Formula, Method, Remark, Chemisorbed-state energy referenced to the gas phase [eV]
single N₂ molecule on free-standing 1H-MoS₂ monolayer with a nearest top-bottom pair of S vacancies, rev-vdW-DF2 on r2SCAN+rVV10 geometries, "r2SCAN+rVV10 missed its lab check on the few such cases measured; one such state, which may not be the lowest", -2.33